r2SCAN meta-GGA run on amorphous indium-zinc oxide (1:3 In:Zn), O atom (bonded to 1 In and 3 Zn at 1.91 to 2.19 Å), defect-free, quenched sample 6 (remark: such values missed their lab check; a learned potential made the glass) finished: ¹⁷O C_Q = 2.13 MHz, EFG asymmetry parameter η = 0.85
HSE06 on r²SCAN geometries run on amorphous In-Ga-Zn oxide (In:Ga:Zn = 3:1:1), O atom (bonded to 3 In and 1 Ga at 1.89 to 2.27 Å), defect-free, quenched sample 5 (remark: such values missed their lab check; a learned potential made the glass; the sign means little, as η is near 1) finished: ¹⁷O C_Q = 3.32 MHz
HSE06 on r²SCAN geometries run on amorphous indium-zinc oxide (1:2 In:Zn), O atom (bonded to 2 In and 2 Zn at 1.94 to 2.49 Å), defect-free, quenched sample 3 (remark: such values missed their lab check; a learned potential made the glass; the sign means little, as η is near 1) finished: ¹⁷O C_Q = 1.47 MHz
r2SCAN meta-GGA run on amorphous In2O3, O atom (bonded to 4 In at 2.12 to 2.55 Å), defect-free, quenched sample 5 (remark: such values missed their lab check; a learned potential made the glass) finished: ¹⁷O C_Q = -1.76 MHz, EFG asymmetry parameter η = 0.31
r2SCAN meta-GGA run on amorphous indium-gallium oxide (1:2 In:Ga), O atom (bonded to 3 Ga at 1.85 to 2.02 Å), defect-free, quenched sample 7 (remark: such values missed their lab check; a learned potential made the glass) finished: ¹⁷O C_Q = 6.20 MHz, EFG asymmetry parameter η = 0.10
r2SCAN meta-GGA run on amorphous In-Ga-Zn oxide (In:Ga:Zn = 1:1:2), O atom (bonded to 1 In and 2 Ga; 3.37 Å from the defect) at an O vacancy holding one H (charge +1; as H on metal; the missing O was bonded to 2 Ga and 1 Zn; nearest metals Ga at 1.8 Å, Zn at 2.2 Å, Ga at 2.9 Å, Zn at 3.1 Å and Zn at 3.2 Å) (remark: such values missed their lab check; a learned potential made the glass; includes a lasting rearrangement of the glass) finished: ¹⁷O C_Q = 6.67 MHz, EFG asymmetry parameter η = 0.21
LAK on r²SCAN geometries run on In-Ga-Zn oxide (amorphous, 5:1:3 metal atomic ratio), O atom (bonded to 3 In and 1 Ga; 3.00 Å from the defect) at an O vacancy holding two H (charge 0; as two H on metals; the missing O was bonded to 2 In and 2 Zn; nearest metals In at 2.1 Å, Zn at 2.3 Å, In at 2.4 Å, Zn at 2.6 Å and Zn at 3.7 Å) (remark: such values missed their lab check; a learned potential made the glass; the sign means little, as η is near 1) finished: ¹⁷O C_Q = -2.07 MHz
r2SCAN meta-GGA run on amorphous indium-gallium oxide (2:1 In:Ga), O atom (bonded to 1 In and 3 Ga; to 3 Ga without the defect; 2.79 Å from the defect) at an O vacancy holding one H (charge -1; as H on metal; the missing O was bonded to 2 In and 2 Ga; nearest metals In at 1.9 Å, Ga at 1.9 Å, Ga at 2.1 Å, In at 2.6 Å and Ga at 3.5 Å) (remark: such values missed their lab check; a learned potential made the glass; metals trap two of the electrons, and in HSE06 such forms are almost never as stable as charge +1) finished: ¹⁷O C_Q = 2.63 MHz, EFG asymmetry parameter η = 0.85
HSE06 on r²SCAN geometries run on amorphous indium-gallium oxide (1:1 In:Ga), O atom (bonded to 1 In and 2 Ga; 2.65 Å from the defect) at interstitial H (charge +1; as a hydroxyl; nearest metals In at 2.5 Å, Ga at 2.5 Å, Ga at 2.7 Å, Ga at 3.1 Å and Ga at 3.1 Å) (remark: such values missed their lab check; a learned potential made the glass; includes a lasting rearrangement of the glass) finished: ¹⁷O C_Q = 5.02 MHz
LAK on r²SCAN geometries run on amorphous gallium-zinc oxide (2:1 Ga:Zn), O atom (bonded to 4 Ga; to 3 Ga without the defect; 3.19 Å from the defect) at an O vacancy (charge 0; the missing O was bonded to 3 Ga; nearest metals Ga at 1.6 Å, Ga at 1.7 Å, Zn at 3.4 Å, Zn at 3.4 Å and Ga at 3.5 Å) (remark: such values missed their lab check; a learned potential made the glass; includes a lasting rearrangement of the glass) finished: ¹⁷O C_Q = -1.70 MHz
LAK on r²SCAN geometries run on In-Ga-Zn oxide (amorphous, 2:3:1 metal atomic ratio), O atom (bonded to 3 Ga; 2.50 Å from the defect) at an O vacancy holding one H (charge +1; as H on metal; the missing O was bonded to 2 Ga and 1 Zn; nearest metals Ga at 1.7 Å, Zn at 2.2 Å, Ga at 2.2 Å, Zn at 2.8 Å and Ga at 3.2 Å) (remark: such values missed their lab check; a learned potential made the glass; includes a lasting rearrangement of the glass) finished: ¹⁷O C_Q = 5.91 MHz
r2SCAN meta-GGA run on amorphous In-Ga-Zn oxide (In:Ga:Zn = 1:4:1), O atom (bonded to 1 In, 1 Ga and 2 Zn; 2.81 Å from the defect) at interstitial H (charge -1; as H on metal; nearest metals In at 1.9 Å, Ga at 1.9 Å, Zn at 2.6 Å, Ga at 2.8 Å and Zn at 3.1 Å) (remark: such values missed their lab check; a learned potential made the glass; usually not the lowest form at this charge; includes a lasting rearrangement of the glass; the sign means little, as η is near 1) finished: ¹⁷O C_Q = 1.89 MHz, EFG asymmetry parameter η = 0.97
HSE06 on r²SCAN geometries run on amorphous In-Ga oxide (In:Ga = 1:5), O atom (bonded to 1 In and 2 Ga at 1.83 to 2.11 Å), defect-free, quenched sample 5 (remark: such values missed their lab check; a learned potential made the glass) finished: ¹⁷O C_Q = 5.14 MHz
HSE06 on r²SCAN geometries run on In-Ga-Zn oxide (amorphous, 10:1:1 metal atomic ratio), O atom (bonded to 3 In and 1 Zn at 2.03 to 2.28 Å), defect-free, quenched sample 6 (remark: such values missed their lab check; a learned potential made the glass) finished: ¹⁷O C_Q = -2.94 MHz
LAK on r²SCAN geometries run on amorphous indium-zinc oxide (1:5 In:Zn), O atom (bonded to 1 In and 3 Zn; 3.25 Å from the defect) at interstitial H (charge +1; as a hydroxyl; nearest metals In at 2.5 Å, Zn at 2.5 Å, Zn at 2.6 Å, Zn at 2.8 Å and Zn at 2.8 Å) (remark: such values missed their lab check; a learned potential made the glass; includes a lasting rearrangement of the glass) finished: ¹⁷O C_Q = -3.21 MHz
HSE06 on r²SCAN geometries run on amorphous gallium-zinc oxide (1:2 Ga:Zn), O atom (bonded to 1 Ga and 3 Zn at 1.91 to 2.04 Å), defect-free, quenched sample 5 (remark: such values missed their lab check; a learned potential made the glass) finished: ¹⁷O C_Q = -1.90 MHz
LAK on r²SCAN geometries run on amorphous Ga-Zn oxide (Ga:Zn = 5:1), O atom (bonded to 3 Ga; 3.65 Å from the defect) at an O vacancy (charge +2; the missing O was bonded to 3 Ga; nearest metals Ga at 2.2 Å, Ga at 2.3 Å, Ga at 2.4 Å, Ga at 2.9 Å and Ga at 3.3 Å) (remark: such values missed their lab check; a learned potential made the glass) finished: ¹⁷O C_Q = 5.69 MHz
HSE06 on r²SCAN geometries run on amorphous indium-zinc oxide (5:1 In:Zn), O atom (bonded to 3 In and 1 Zn; 3.94 Å from the defect) at interstitial H (charge -1; as H on metal; nearest metals In at 1.9 Å, In at 1.9 Å, In at 3.1 Å, In at 3.3 Å and Zn at 3.4 Å) (remark: such values missed their lab check; a learned potential made the glass; usually not the lowest form at this charge) finished: ¹⁷O C_Q = 2.09 MHz
r2SCAN meta-GGA run on amorphous gallium-zinc oxide (1:1 Ga:Zn), O atom (bonded to 3 Ga; 2.63 Å from the defect) at an O vacancy holding one H (charge -1; as H on metal; the missing O was bonded to 2 Ga and 1 Zn; nearest metals Ga at 1.2 Å, Ga at 1.7 Å, Zn at 2.7 Å, Ga at 3.5 Å and Zn at 3.6 Å) (remark: such values missed their lab check; a learned potential made the glass; metals trap two of the electrons) finished: ¹⁷O C_Q = 5.27 MHz, EFG asymmetry parameter η = 0.04
LAK on r²SCAN geometries run on amorphous gallium-zinc oxide (1:5 Ga:Zn), O atom (bonded to 4 Zn; 3.59 Å from the defect) (the lower in coupling of 2 such) at interstitial H (charge -1; as a hydroxyl; nearest metals Zn at 2.3 Å, Zn at 2.5 Å, Zn at 2.8 Å, Zn at 3.0 Å and Zn at 3.4 Å) (remark: such values missed their lab check; a learned potential made the glass; metals trap two of the electrons, and in HSE06 such forms are almost never as stable as charge +1; includes a lasting rearrangement of the glass) finished: ¹⁷O C_Q = -2.32 MHz
HSE06 on r²SCAN geometries run on amorphous In-Ga-Zn oxide (In:Ga:Zn = 2:1:3), O atom (bonded to 1 Ga and 2 Zn at 1.78 to 1.97 Å), defect-free, quenched sample 7 (remark: such values missed their lab check; a learned potential made the glass) finished: ¹⁷O C_Q = 5.33 MHz
HSE06 on r²SCAN geometries run on amorphous indium-zinc oxide (2:1 In:Zn), O atom (bonded to 3 In and 1 Zn; 3.71 Å from the defect) at an O vacancy holding one H (charge -1; as H on metal; the missing O was bonded to 2 In and 2 Zn; nearest metals Zn at 1.8 Å, In at 1.8 Å, Zn at 2.3 Å, In at 2.3 Å and Zn at 3.3 Å) (remark: such values missed their lab check; a learned potential made the glass; the structure isn't a minimum in HSE06; it may ionize in a larger cell; metals trap two of the electrons, and in HSE06 such forms are almost never as stable as charge +1) finished: ¹⁷O C_Q = 2.99 MHz
HSE06 on r²SCAN geometries run on In-Ga-Zn oxide (amorphous, 5:1:6 metal atomic ratio), O atom (bonded to 2 In and 2 Zn; 3.77 Å from the defect) at interstitial H (charge -1; as a hydroxyl; nearest metals Zn at 2.3 Å, Zn at 2.4 Å, Zn at 2.5 Å, In at 2.9 Å and Zn at 2.9 Å) (remark: such values missed their lab check; a learned potential made the glass; it may ionize in a larger cell; metals trap two of the electrons, and in HSE06 such forms are almost never as stable as charge +1; includes a lasting rearrangement of the glass) finished: ¹⁷O C_Q = 3.98 MHz
HSE06 on r²SCAN geometries run on amorphous indium-gallium oxide (3:1 In:Ga), O atom (bonded to 4 In; 3.39 Å from the defect) at an O vacancy (charge 0; the missing O was bonded to 4 In; nearest metals In at 1.5 Å, In at 2.2 Å, In at 2.2 Å, In at 2.5 Å and In at 3.7 Å) (remark: such values missed their lab check; a learned potential made the glass) finished: ¹⁷O C_Q = -1.89 MHz